DFT results

Within DFT (r2SCAN), ZrMo2O8 (C2/m) (-0.8% uniaxial strain along [001]) is found to have a hole effective mass m_h* harmonically averaged over directions of 2.235 m₀.

ordered PbS0.625Se0.375 (C2/m) (C2/m order with 46% unlike pairs) was studied in DFT (r2SCAN) (remark: doubtful), where its hole effective mass m_h* harmonically averaged over directions equals 0.145 m₀.

TeS3O8 (C2) was studied in DFT (PBEsol), where its hole effective mass m_h* harmonically averaged over directions equals 3.392 m₀.

Within LMBJ, 1T-platinum(IV) sulfide (P-3m1) (+3% biaxial strain in the (10-10) plane) is found to have a hole effective mass m_h* harmonically averaged over directions of 0.681 m₀.